Measurements on bulk Si (diamond structure, Fd-3m) find a band gap of 1.12 eV. DFT-LDA predicts that a (010) slab of silicon [P21/m] (d_slab = 9.6 Å, hydrogen termination) has a theoretical band gap of 1.61 eV.